Simulation summary

## clean Ru(0001) surface, reaction Hf(OtBu)4 → Hf(OtBu)3* + OtBu* (Hf(OtBu)4 = tetrakis(tert-butoxo)hafnium) at a full inhibitor layer of 3-hexyne (bound by hexyne → C6H9* + ½ H2; 3.2 per nm²), in-plane cell area 1.57 nm², pressure of the gas 10 Pa
transition-state theory on r2SCAN+rVV10 results
remark: not checked against measurements; from a constrained structure, not a true saddle; the inhibitors move aside, over an unknown barrier; with estimated vibrations
log10 of the forward prefactor in s⁻¹ at 250 °C, with the adsorbed state as the initial state: 11.8
log10 of the first-order rate constant for reaction of the adsorbed species, in s⁻¹, at 250 °C: -37.9

## a-SiO2 with an OH site density of 4.1 sites/nm², reaction O-[C2H6ClSi]* + MoO2Cl2 → O-MoOCl2(O[C2H6ClSi])* at a full inhibitor layer of dichlorodimethylsilane (bound by SiMe2Cl2 + H* → SiC2H6Cl* + HCl; 2.8 per nm²), in-plane cell area 1.45 nm², pressure of the gas 10 Pa
transition-state theory on r2SCAN+rVV10 results
remark: not checked against measurements; one patch of a glass that a learned potential made; the slab has a lower form; with estimated vibrations
log10 of the forward prefactor in s⁻¹ at 400 °C, with the adsorbed state as the initial state: 11.8
log10 of the first-order rate constant for reaction of the adsorbed species, in s⁻¹, at 400 °C: 0.6